Calculated properties

amorphous InGaZnO4 (cooled at 270 K/ps), Zn atom (bonded to 4 O; 2.10 Å from the defect) at an O vacancy holding one H (charge +1; as H on metal; the missing O was bonded to 1 Ga and 3 Zn; nearest metals Ga at 1.8 Å, Zn at 2.1 Å, Zn at 2.3 Å, Zn at 2.8 Å and Zn at 2.9 Å)
functional: HSE06 on r²SCAN geometries
remark: such values missed their lab check; a learned potential made the glass
⁶⁷Zn quadrupole coupling constant (C_Q): 36.5 MHz